[Boltzmann equation in r2SCAN+rVV10] ZnSnSbP (space group I212121, No. 24), temperature: 300: isotropic average of the lattice thermal conductivity tensor at 300 K (Boltzmann transport, r2SCAN meta-GGA) = 12.87 W m⁻¹ K⁻¹, vdW-corrected r2SCAN phonon thermal conductivity κph in the direction of poorest heat conduction at 300 K = 10.86 W m⁻¹ K⁻¹, lattice thermal conductivity anisotropy κ_max/κ_min at 300 K (dispersion-corrected r2SCAN) = 1.33, mean phonon Γ/ω (r2SCAN+vdW, 300 K) = 0.7 %, fractional contribution of intermode tunnelling to κph at T = 300 K from the phonon Boltzmann equation in r2SCAN = 1.00 %